gaseous Ru(allyl)2(CO)2 (name: bis(allyl)dicarbonylruthenium) was studied in binary-encounter-Bethe (BEB) theory on G0W0 levels//ωB97X-D3(BJ) (remark: not checked against measurements), where its total electron-impact ionization cross section at 70 eV equals 28.9 Å², its total electron-impact ionization cross section at 100 eV equals 28.3 Å², its total electron-impact ionization cross section at 200 eV equals 22.8 Å², its total electron-impact ionization cross section at 500 eV equals 13.6 Å² and its total electron-impact ionization cross section at 1000 eV equals 8.28 Å². gaseous GaCl(NH2)2 (name: diamidochlorogallium) was studied in binary-encounter-Bethe (BEB) theory on G0W0 levels//ωB97X-D3(BJ) (remark: not checked against measurements), where its total electron-impact ionization cross section at 70 eV equals 11.6 Å², its total electron-impact ionization cross section at 100 eV equals 11.4 Å², its total electron-impact ionization cross section at 200 eV equals 9.36 Å², its total electron-impact ionization cross section at 500 eV equals 5.80 Å² and its total electron-impact ionization cross section at 1000 eV equals 3.63 Å². gaseous CoMe(CO)4 (name: tetracarbonyl(methyl)cobalt) was studied in binary-encounter-Bethe (BEB) theory on G0W0 levels//ωB97X-D3(BJ) (remark: not checked against measurements), where its total electron-impact ionization cross section at 70 eV equals 18.2 Å², its total electron-impact ionization cross section at 100 eV equals 18.8 Å², its total electron-impact ionization cross section at 200 eV equals 16.4 Å², its total electron-impact ionization cross section at 500 eV equals 10.6 Å² and its total electron-impact ionization cross section at 1000 eV equals 6.65 Å². gaseous ReH2 (name: rhenium dihydride) was studied in binary-encounter-Bethe (BEB) theory on G0W0 levels//ωB97X-D3(BJ) (remark: not checked against measurements; a ground state's spin is unsure), where its total electron-impact ionization cross section at 70 eV equals 7.27 Å², its total electron-impact ionization cross section at 100 eV equals 6.86 Å², its total electron-impact ionization cross section at 200 eV equals 5.27 Å², its total electron-impact ionization cross section at 500 eV equals 3.04 Å² and its total electron-impact ionization cross section at 1000 eV equals 1.83 Å². Within binary-encounter-Bethe (BEB) theory on G0W0 levels//ωB97X-D3(BJ), gaseous ZrI4 (name: zirconium tetraiodide) (remark: not checked against measurements) is found to have a total electron-impact ionization cross section at 70 eV of 26.0 Å², a total electron-impact ionization cross section at 100 eV of 23.7 Å², a total electron-impact ionization cross section at 200 eV of 17.1 Å², a total electron-impact ionization cross section at 500 eV of 9.40 Å² and a total electron-impact ionization cross section at 1000 eV of 5.54 Å². gaseous PbI2 (name: lead diiodide) was studied in binary-encounter-Bethe (BEB) theory on G0W0 levels//ωB97X-D3(BJ) (remark: not checked against measurements; too low, as an outer core shell is left out), where its total electron-impact ionization cross section at 70 eV equals 15.8 Å², its total electron-impact ionization cross section at 100 eV equals 14.2 Å², its total electron-impact ionization cross section at 200 eV equals 9.97 Å², its total electron-impact ionization cross section at 500 eV equals 5.34 Å² and its total electron-impact ionization cross section at 1000 eV equals 3.11 Å². gaseous ZnMe(vinyl) (name: methyl(vinyl)zinc) was studied in binary-encounter-Bethe (BEB) theory on G0W0 levels//ωB97X-D3(BJ) (remark: not checked against measurements), where its total electron-impact ionization cross section at 70 eV equals 11.5 Å², its total electron-impact ionization cross section at 100 eV equals 11.3 Å², its total electron-impact ionization cross section at 200 eV equals 9.39 Å², its total electron-impact ionization cross section at 500 eV equals 5.89 Å² and its total electron-impact ionization cross section at 1000 eV equals 3.72 Å². gaseous ZrCl3(acac) (name: (acetylacetonato)trichlorozirconium) was studied in binary-encounter-Bethe (BEB) theory on G0W0 levels//ωB97X-D3(BJ) (remark: not checked against measurements), where its total electron-impact ionization cross section at 70 eV equals 29.6 Å², its total electron-impact ionization cross section at 100 eV equals 28.9 Å², its total electron-impact ionization cross section at 200 eV equals 23.0 Å², its total electron-impact ionization cross section at 500 eV equals 13.5 Å² and its total electron-impact ionization cross section at 1000 eV equals 8.19 Å². Within binary-encounter-Bethe (BEB) theory on G0W0 levels//ωB97X-D3(BJ), gaseous AsH(OMe) (name: hydrido(methoxo)arsenic) (remark: not checked against measurements) is found to have a total electron-impact ionization cross section at 70 eV of 9.17 Å², a total electron-impact ionization cross section at 100 eV of 8.83 Å², a total electron-impact ionization cross section at 200 eV of 6.93 Å², a total electron-impact ionization cross section at 500 eV of 4.03 Å² and a total electron-impact ionization cross section at 1000 eV of 2.43 Å². gaseous Ti(NHMe)4 (name: tetrakis(methylamido)titanium) was studied in binary-encounter-Bethe (BEB) theory on G0W0 levels//ωB97X-D3(BJ) (remark: not checked against measurements), where its total electron-impact ionization cross section at 70 eV equals 28.5 Å², its total electron-impact ionization cross section at 100 eV equals 27.7 Å², its total electron-impact ionization cross section at 200 eV equals 22.0 Å², its total electron-impact ionization cross section at 500 eV equals 12.9 Å² and its total electron-impact ionization cross section at 1000 eV equals 7.84 Å². Within binary-encounter-Bethe (BEB) theory on G0W0 levels//ωB97X-D3(BJ), gaseous Co(EtCp)H (name: (ethylcyclopentadienyl)hydridocobalt) (remark: not checked against measurements) is found to have a total electron-impact ionization cross section at 70 eV of 20.8 Å², a total electron-impact ionization cross section at 100 eV of 20.6 Å², a total electron-impact ionization cross section at 200 eV of 17.0 Å², a total electron-impact ionization cross section at 500 eV of 10.4 Å² and a total electron-impact ionization cross section at 1000 eV of 6.43 Å². Within binary-encounter-Bethe (BEB) theory on G0W0 levels//ωB97X-D3(BJ), gaseous PHBr (name: bromohydridophosphorus) (remark: not checked against measurements) is found to have a total electron-impact ionization cross section at 70 eV of 8.51 Å², a total electron-impact ionization cross section at 100 eV of 7.85 Å², a total electron-impact ionization cross section at 200 eV of 5.76 Å², a total electron-impact ionization cross section at 500 eV of 3.18 Å² and a total electron-impact ionization cross section at 1000 eV of 1.88 Å².